Computed values

Calculations on the (01-18) surface of TlSbTe2 (R-3m) with r2SCAN+rVV10 yield a surface energy per unit area of 0.35 J/m^2.
Calculations on the (211) surface of Sr2Cu3Sn5 (Ibam) with r²SCAN yield a surface energy per unit area of 0.64 J/m^2.
With r²SCAN, we obtain for the (111) surface of Bi2Ru2O7 (Fd-3m) a surface energy per unit area of 0.93 J/m^2.
Calculations on the (101) surface of Ag3PS4 (Pmn21) with r²SCAN yield a surface energy per unit area of 0.29 J/m^2.